DFT results

HSE06 predicts that α-MnSe has a max. atomic moment of 4.49 Bohr magnetons, a μ$_{0M}$ of 0.00 T and a ferromagnetic stabilization energy relative to the lowest competing magnetic order of -56 meV per magnetic atom.
r2SCAN gives GdPt3Si (P4mm) (remark: the magnetic order is undecided) a max. atomic moment of 7.04 Bohr magnetons, a μ$_{0M}$ of 0.00 T, an absolute spin polarisation at the Fermi level of 0.0 % and a ferromagnetic stabilization energy relative to the lowest competing magnetic order of -1 meV per magnetic atom.
r2SCAN gives NiTiN2 (R-3m) a max. atomic moment of 1.45 Bohr magnetons, a μ$_{0M}$ of 0.00 T and a ferromagnetic stabilization energy relative to the lowest competing magnetic order of -38 meV per magnetic atom.
r2SCAN+U predicts that CrAcO3 (Pm-3m) has a max. atomic moment of 2.36 Bohr magnetons, a μ$_{0M}$ of 0.00 T and a ferromagnetic stabilization energy relative to the lowest competing magnetic order of -113 meV per magnetic atom.